Calculated properties

crystal; space group; case; method; remark; result; lab value
La6Sb2Bi3As; C2; -; PBEsol; -; "density of states within about 0.4 eV of the Fermi level 0.222 states/eV per atom; highest zone-centre vibration of the computed cell 143.0 cm⁻¹; energy of mixing from La3SbAs2 and La3SbBi2 in the Immm structure 8.818 meV/atom"; -
ordered Zr0.5Ti0.5W2Mo3; C2/m; lattice fixed to that of ZrTiV4Mo6; PBEsol; -; density of states within about 0.4 eV of the Fermi level 0.580 states/eV per atom; -
VZn2Ga; C2/m; -; r²SCAN; -; density of states within about 0.4 eV of the Fermi level 0.324 states/eV per atom; -
Ta2VC3; P4/mmm; -; r²SCAN; -; density of states within about 0.4 eV of the Fermi level 0.421 states/eV per atom; -
FePb2; Fmmm; -; HISS; -; "density of states within about 0.4 eV of the Fermi level 0.404 states/eV per atom; largest spin moment on one atom 3.100 μB"; -
Hf5Cd; P4/mmm; -; r²SCAN; -; "density of states within about 0.4 eV of the Fermi level 1.019 states/eV per atom; highest zone-centre vibration of the computed cell 147.6 cm⁻¹"; -
Ta2Al3Sn; Fmmm; -; LDA; -; density of states within about 0.4 eV of the Fermi level 0.430 states/eV per atom; -
IrPt3Rh4; R-3m; -; r²SCAN; -; "density of states within about 0.4 eV of the Fermi level 1.426 states/eV per atom; highest zone-centre vibration of the computed cell 230.5 cm⁻¹; energy of mixing from IrRh and PtRh in the R-3m structure 21.22 meV/atom"; -
Fe2P-type Pt2Ge; P-62m; -; HISS; -; density of states within about 0.4 eV of the Fermi level 0.159 states/eV per atom; -
K2AuBr2Cl2; Cmmm; -; optB88-vdW; doubtful: a missing or small moment may come from starting with too little spin, or none; density of states within about 0.4 eV of the Fermi level 0.322 states/eV per atom; -
rock-salt InP; Fm-3m; -; TM; doubtful; density of states within about 0.4 eV of the Fermi level 0.496 states/eV per atom; -
Sc4HfZrIn2; I4/mmm; -; LAK; -; density of states within about 0.4 eV of the Fermi level 0.868 states/eV per atom; -
YMn2Si2; Fmmm; -; HISS; -; "density of states within about 0.4 eV of the Fermi level 0.230 states/eV per atom; spin polarisation near the Fermi level -27.90 %; largest spin moment on one atom 4.199 μB"; YMn2Si2 (I4/mmm): ordered moment 2.4 μB (for Mn)
PtAlGe; F-43m; -; HSE06; doubtful; density of states within about 0.4 eV of the Fermi level 0.280 states/eV per atom; -
ordered TaMoS3.5Se0.5; P3m1; -; LDA; -; density of states within about 0.4 eV of the Fermi level 0.343 states/eV per atom; -
BaMnNiAs2; F222; -; vdW-DF-cx; -; "density of states within about 0.4 eV of the Fermi level 0.731 states/eV per atom; spin polarisation near the Fermi level 17.62 %; largest spin moment on one atom 2.866 μB"; -
ordered Hf0.6Ti0.4S0.2Se1.8; P3m1; -; r2SCAN+rVV10+SOC; -; density of states within about 0.4 eV of the Fermi level 0.183 states/eV per atom; -
Zr3PtSe8; P-3m1; at a pressure of 1.5 GPa; LDA; -; density of states within about 0.4 eV of the Fermi level 0.196 states/eV per atom; -
Nb4VCrC2N4; Cm; under biaxial strain of +3% in the (100) plane, other dimensions fixed; r2SCAN+SOC; -; "density of states within about 0.4 eV of the Fermi level 0.401 states/eV per atom; energy relative to the unstrained cell 43.11 meV/atom; mean in-plane stress, positive in tension 21.09 GPa"; -
ordered Zr0.25Ti0.75CoSi; I4mm; -; SCAN; -; density of states within about 0.4 eV of the Fermi level 0.623 states/eV per atom; -
Hf2ZrIr6Pt3; C2/m; -; rev-vdW-DF2; -; density of states within about 0.4 eV of the Fermi level 0.532 states/eV per atom; -
CoNi5; P2/m; -; HSE06; -; "density of states within about 0.4 eV of the Fermi level 0.342 states/eV per atom; spin polarisation near the Fermi level -36.68 %; largest spin moment on one atom 2.155 μB"; -
BaPtZnIn; Cm; -; r²SCAN; -; density of states within about 0.4 eV of the Fermi level 0.527 states/eV per atom; -
Sc3HfNb2P6; C2/m; -; r²SCAN; -; density of states within about 0.4 eV of the Fermi level 0.377 states/eV per atom; -